Calculated properties

Formula; Space group; Functional; Total magnetic moment per atom [μB/atom]
wurtzite CdS; P63mc; r2SCANh; 0.0
tetragonal CsZn4P3; P4/mmm; r²SCAN; 0.0
rhombohedral W8AlGe; R-3m; GGA-PBE; 0.0
NaMnWCl6; R3; r2SCAN+U; 0.2